First-principles data

Q: What does r2SCAN meta-GGA give for SrMg (C2/m)?
A: The lightness in the CIE L*a*b* color space is 84, the redness (a*) is 4, the CIELAB yellow-blue coordinate b* is 4 and the colour coordinate C* (CIELAB) is 5.

Task: estimate the r2SCAN meta-GGA result for YRh6In5 (Cmmm).
Answer: lightness in the CIE L*a*b* color space 75, redness (a*) 0.00, CIELAB yellow-blue coordinate b* 1 and colour coordinate C* (CIELAB) 1

Task: estimate the r2SCAN meta-GGA result for Sr3Ga4 (Cmcm).
Answer: lightness in the CIE L*a*b* color space 81, redness (a*) -1, CIELAB yellow-blue coordinate b* 6 and colour coordinate C* (CIELAB) 6

Q: What does r2SCAN meta-GGA give for MnIrPtGa (I-4m2)?
A: The lightness in the CIE L*a*b* color space is 81, the redness (a*) is -2, the CIELAB yellow-blue coordinate b* is -2 and the colour coordinate C* (CIELAB) is 2.